First-principles data

Compound  Symmetry  Case  Method  Result
Cu  Fm$\bar{3}$m  solute element Ag at the (100)-oriented free surface, unreconstructed, with the step along [011], on the vicinal (9 -1 1) surface with terraces 11.4 Å wide, one Ag per 7.6 Å of step, with Ag as an adatom on the terrace  GGA-PBEsol  z − z(unrelaxed terrace) 1.80 Å; minimum Ag-Cu distance 2.56 Å
Ru  P63/mmc  adsorbed atomic H on the (0001) surface, unreconstructed, with the B step (close-packed, with a triangular microfacet), on the vicinal (01-19) surface with terraces 10.5 Å wide on average, between A and B steps in turn, one H per 8.1 Å of step, with H in the terrace's middle, in an fcc hollow, bonded to 3 Ru of the terrace  GGA-PBEsol  z − z(unrelaxed terrace) 1.03 Å; minimum H-Ru distance 1.89 Å
Ni  Fm-3m  adsorbed atomic S on the (111) surface, unreconstructed, with the A step (close-packed, with a square microfacet), on the vicinal (557) surface with terraces 12.0 Å wide, one S per 7.3 Å of step, with S in the terrace's middle, in an fcc hollow, bonded to 3 Ni of the terrace  GGA-PBEsol  z − z(unrelaxed terrace) 1.55 Å; minimum S-Ni distance 2.11 Å